Calculated properties

| crystal | system | theory | ¹⁷O A_iso [MHz] | anisotropic ¹⁷O hyperfine coupling constant b (A∥ = a + 2b) [MHz] | oxygen-17 quadrupole coupling constant (QCC) [MHz] | spin-up minus spin-down electron count in the atom's Voronoi cell [electrons] |
|---|---|---|---|---|---|---|
| monoclinic HfO2 | Nb–F defect pair (NbHf–FO), charge 0, spin 1, on the O site with 3 Hf at a mean 2.08 Å, about C1 symmetry, nucleus: O with 3 Hf at 2.12 to 2.24 Å and 1 Nb at 2.21 Å, 2.21 Å from the atom with the most spin | PBEsol on HSE06 geometries | 0.89 | -2.48 | -0.99 | 0.067 |
| corundum (Al2O3) | N–Mg defect pair (NO–MgAl), charge -1, spin 1/2, about C1 symmetry, nucleus: O with 3 Al at 1.82 to 1.92 Å and 1 Mg at 1.97 Å, 2.88 Å from the atom with the most spin | DD-PBE0 on HSE06 geometries | -8.95 | -3.33 | 2.40 | 0.019 |